DFT results

Ta2WRe (Fm-3m, cubic), (110) slab by r2SCAN meta-GGA → surface energy γ 3.32 J m-2